DFT results

Fe2NiSn in P4/mmm, no. 123; LAK (remark: doubtful: it includes the strain energy of another functional's geometry); energy of formation 0.13 eV per atom
CdSn2S3 in Cmcm, no. 63; DFT-LDA (remark: doubtful: it includes the strain energy of another functional's geometry); energy of formation -0.67 eV per atom